Calculated properties

| Compound | Symmetry | System | Theory | Remark | Result |
|---|---|---|---|---|---|
| NbS | P3m1, no. 156 | Hf-on-Nb substitution, 1 in 18 | rev-vdW-DF2 | doubtful: it includes the strain energy of another functional's geometry | ΔE_sub -1.2 eV |
| (010)-oriented Ga5AlN3Sb3 surface | Cm, no. 8 | 16.7 Å film | r2SCAN+D3(BJ)+SOC | - | ionization energy 4.8 eV |